Simulation summary

Calculations on rhombohedral Li9Cu5Si5 in #160 with r2SCAN, for the best-conducting or the mean polarisation yield a lowest plasmon energy for the electric field along the most conductive direction or averaged over directions of 2.12 eV. With PBE, for the best-conducting or the mean polarisation, we obtain for tetragonal TiNb2C in #139 (wavelength: 450, thickness: 10) a lowest plasmon energy for the electric field along the most conductive direction or averaged over directions of 10.69 eV. With r2SCAN, for the best-conducting or the mean polarisation, we obtain for cubic Th4SbTe3 in #229 (remark: above a zero of ε1 at 0.96 eV that is too damped to count) a lowest plasmon energy for the electric field along the most conductive direction or averaged over directions of 15.58 eV. With PBEsol, for the best-conducting or the mean polarisation, we obtain for orthorhombic Na2InPb in #47 (wavelength: 633, thickness: 10) a lowest plasmon energy for the electric field along the most conductive direction or averaged over directions of 10.38 eV. With r2SCAN+rVV10, for the best-conducting or the mean polarisation, we obtain for rhombohedral Ti2CF2 in #166 (remark: above a zero of ε1 at 2.72 eV that is too damped to count) a lowest plasmon energy for the electric field along the most conductive direction or averaged over directions of 7.82 eV. With r2SCAN+rVV10, for the best-conducting or the mean polarisation, we obtain for hexagonal Cs4PtAu3 in #187 a lowest plasmon energy for the electric field along the most conductive direction or averaged over directions of 4.27 eV. With r2SCAN, for the best-conducting or the mean polarisation, we obtain for Li3ZnGa2 in I41/amd a lowest plasmon energy for the electric field along the most conductive direction or averaged over directions of 1.82 eV. Calculations on tetragonal LiBaIn3 in #119 with r2SCAN, for the best-conducting or the mean polarisation (remark: above a zero of ε1 at 1.28 eV that is too damped to count) yield a lowest plasmon energy for the electric field along the most conductive direction or averaged over directions of 10.53 eV. Calculations on BaRhSi in Pnma with r2SCAN, for the best-conducting or the mean polarisation yield a lowest plasmon energy for the electric field along the most conductive direction or averaged over directions of 10.81 eV. With r2SCAN, for the best-conducting or the mean polarisation, we obtain for Sr2GaSn in Amm2 (wavelength: 633, thickness: 10) a lowest plasmon energy for the electric field along the most conductive direction or averaged over directions of 11.13 eV and a ħω at interband Im ε = 1 (best-conducting or mean polarization) of 0.38 eV. With r2SCAN, for the best-conducting or the mean polarisation, we obtain for tetragonal BaPt2Ga2 in #139 a lowest plasmon energy for the electric field along the most conductive direction or averaged over directions of 12.05 eV. Calculations on tetragonal SrPt2Ge2 in #129 with r2SCAN, for the best-conducting or the mean polarisation yield a lowest plasmon energy for the electric field along the most conductive direction or averaged over directions of 14.31 eV.